First-principles data

Rb₂MoCl₄Br₂ [I4/mmm]; HSE06 (remark: without LO-TO splitting); highest phonon wavenumber at q = 0 (without LO–TO splitting): 331 cm-1
TaNi₂ [Cmmm]; r²SCAN; formation energy per atom: -0.12 eV per atom
Ca2MgSbBi [Cmc21]; HSE06; calculated minimum direct band gap: 1.221 eV
Sb2GaN2As [P3m1]; MS-B86bl (remark: doubtful: the gap is so narrow that the bands may be inverted); effective mass of electrons: 0.14 mₑ
Cs₂MgZnSTe₂ [Cm]; PET-OMAD-S (machine-learned potential); formation energy per atom: -0.99 eV per atom
GeP₂ [Pa3̄], at 16 GPa; MACE-MPA-0 (machine-learned potential); average volume per atom: 15.7 A^3/atom
LiTiRhPb [F4̄3m], on the lattice of LiZrRhPb; PBEsol (remark: doubtful); static dielectric constant ε0: 43.3
Li10N3Br [P-6m2], +2% biaxial strain in the (0001) plane; HSE06; calculated band gap: 2.45 eV
Rb₂HfF₆ [P3̄m1]; r²SCAN; static dielectric constant ε0: 7.6
ZrScV₁₀ [C2/m]; HSE06 (remark: doubtful: it includes the strain energy of another functional's geometry); formation energy per atom: 0.18 eV per atom
MoNi [Pmma]; MVS (remark: doubtful); average band velocity magnitude at EF: 3.337 10⁵ m/s
PbGeTe₄ [I422], +1% biaxial strain in the (001) plane; MACE-MPA-0 (machine-learned potential); average volume per atom: 31.5 A^3/atom